First-principles data

Within DFT (PBEsol), a neutral Ir vacancy (site 4 of 5) in Hf3TiIr12 (space group P4/mmm) (32-atom cell) is found to have an electronic density of states near the Fermi level (within about 0.4 eV) of 0.792 states/eV per atom. Within r²SCAN+SOC, a neutral Zr vacancy in LaZr2Ir2 (space group I4/mmm) (25-atom cell) is found to have an electronic density of states near the Fermi level (within about 0.4 eV) of 0.775 states/eV per atom. Within DFT (PBEsol), intermetallic RhPt (space group #129) is found to have an electronic density of states near the Fermi level (within about 0.4 eV) of 1.482 states/eV per atom. A neutral He interstitial in AuAg2GeSe4 (space group I-4) (32-atom cell) was studied in DFT (r2SCAN), where its electronic density of states near the Fermi level (within about 0.4 eV) equals 0.477 states/eV per atom. Ti4WGe3 (space group C2/c) was studied in DFT (PBEsol) (remark: doubtful: it relaxed to a cell whose proportions differ from the given one's by over 8%), where its electronic density of states near the Fermi level (within about 0.4 eV) equals 0.767 states/eV per atom. Li substituting for Cu in NiCuAl2 (space group Fm-3m) (1 in 8) was studied in SG4, where its electronic density of states near the Fermi level (within about 0.4 eV) equals 0.234 states/eV per atom. A neutral Ni vacancy (VNi) in intermetallic UNi4Zn (space group #216) (supercell size: 24 atoms) was studied in HSEsol, where its electronic density of states near the Fermi level (within about 0.4 eV) equals 0.639 states/eV per atom. Within DFT (PBEsol), Pb on the vanadium site (Pb_V) in A15 PtV3 (1 out of 24) is found to have an electronic density of states near the Fermi level (within about 0.4 eV) of 1.147 states/eV per atom. YSn2 (space group Fddd) was studied in HISS, where its electronic density of states near the Fermi level (within about 0.4 eV) equals 0.388 states/eV per atom. Within DFT (PBEsol), Bi on the Nb site (BiNb) in rock-salt columbium carbide (space group #225) (1 out of 16) is found to have an electronic density of states near the Fermi level (within about 0.4 eV) of 0.331 states/eV per atom. Within DFT (PBEsol), Cr7MnW4Ge2Si2 (space group #42) is found to have an electronic density of states near the Fermi level (within about 0.4 eV) of 0.983 states/eV per atom, a spin polarization ratio near the Fermi energy of -10.78 %, a maximum local spin moment of 0.776 μ_B and a ΔH_mix relative to W2Mn4GeSi (P4/mmm) and W2Cr4GeSi (P4/mmm) of 5.752 meV per atom. Within r²SCAN+D3(BJ), zirconium sulfide (Zr5S8) (space group #166) is found to have an electronic density of states near the Fermi level (within about 0.4 eV) of 0.353 states/eV per atom. Within r²SCAN+rVV10, Al on the B site (AlB) (3-fold site) in titanium boride (Ti3B4) (space group #12) (1 out of 20) is found to have an electronic density of states near the Fermi level (within about 0.4 eV) of 0.360 states/eV per atom. Within r²SCAN+SOC, Yb on the Ca site (YbCa) (site 1 of 2) in calcium indium gallium nitride (Ca2InGaN2) (space group #99) (1 out of 8) (remark: doubtful: a missing or small moment may come from starting with too little spin, or none) is found to have an electronic density of states near the Fermi level (within about 0.4 eV) of 0.480 states/eV per atom. Within DFT (PBEsol), Ca substituting for Sr in SrAuSi (space group P-3m1) (1 in 18) is found to have an electronic density of states near the Fermi level (within about 0.4 eV) of 0.626 states/eV per atom. Within hybrid DFT (HSE06), Cr3W4CN6 (space group P3m1) is found to have an electronic density of states near the Fermi level (within about 0.4 eV) of 0.519 states/eV per atom. A neutral In vacancy (VIn) (site 1 of 2) in yttrium indium telluride (YIn3Te4) (space group #166) (supercell size: 32 atoms) was studied in DFT (r2SCAN), where its electronic density of states near the Fermi level (within about 0.4 eV) equals 0.300 states/eV per atom. Within r²SCAN+rVV10, LaVN2 (space group P31) is found to have an electronic density of states near the Fermi level (within about 0.4 eV) of 0.584 states/eV per atom. Within TM, a neutral Mo vacancy (Vac_Mo) (site 1 of 3) in VMo3S5Se3 (space group #6) (supercell size: 24 atoms) is found to have an electronic density of states near the Fermi level (within about 0.4 eV) of 0.451 states/eV per atom. intermetallic Zr4Ag3Pd5Sn4 (space group #215) was studied in optB88-vdW, where its electronic density of states near the Fermi level (within about 0.4 eV) equals 0.352 states/eV per atom. intermetallic Sc4Ru2GaSn (space group #166) was studied in OFR2, where its electronic density of states near the Fermi level (within about 0.4 eV) equals 0.511 states/eV per atom. intermetallic SrPdPb3 (space group #42) was studied in rMS-RPBEl, where its electronic density of states near the Fermi level (within about 0.4 eV) equals 0.376 states/eV per atom. Cl on the C site (ClC) in Mo3TaC2N2 (space group #187) (1 out of 8) was studied in r²SCAN+SOC, where its electronic density of states near the Fermi level (within about 0.4 eV) equals 0.276 states/eV per atom. Rhenium on a lattice site in gray tin (Sn) (1 in 32) was studied in SG4 (remark: doubtful), where its electronic density of states near the Fermi level (within about 0.4 eV) equals 0.265 states/eV per atom. Within hybrid DFT (HSE06), Sc on the Co site (ScCo) in cobalt distannide (space group #140) (1 out of 8) is found to have an electronic density of states near the Fermi level (within about 0.4 eV) of 0.412 states/eV per atom. Within DFT (PBEsol), Pt on the Ag site (PtAg) (site 4 of 7) in intermetallic Pd3Ag13 (space group #38) (1 out of 26) is found to have an electronic density of states near the Fermi level (within about 0.4 eV) of 0.289 states/eV per atom. In on the Pt site (InPt) in 1T-platinum(IV) selenide (space group #164) (1 out of 9) was studied in rev-vdW-DF2, where its electronic density of states near the Fermi level (within about 0.4 eV) equals 0.313 states/eV per atom. Within DFT (PBEsol), Mg on the Bi site (MgBi) (site 2 of 2) in intermetallic Pd3Bi (space group #51) (1 out of 8) is found to have an electronic density of states near the Fermi level (within about 0.4 eV) of 0.533 states/eV per atom. Li on the Ga site (LiGa) in intermetallic Sr2GaAl7 (space group #115) (1 out of 4) was studied in r²SCAN+SOC, where its electronic density of states near the Fermi level (within about 0.4 eV) equals 0.236 states/eV per atom. Within DFT (r2SCAN), neutral antisite Sc on the Ni sublattice (ScNi) (site 2 of 2) in intermetallic ScNi2Zn10 (space group #2) (supercell size: 26 atoms) is found to have an electronic density of states near the Fermi level (within about 0.4 eV) of 0.383 states/eV per atom. Within DFT (r2SCAN), intermetallic SrCa2MgAu4 (space group #166) is found to have an electronic density of states near the Fermi level (within about 0.4 eV) of 0.513 states/eV per atom. Within r²SCAN+SOC, lanthanum tantalum germanide (LaTaGe) (space group #129) is found to have an electronic density of states near the Fermi level (within about 0.4 eV) of 0.695 states/eV per atom.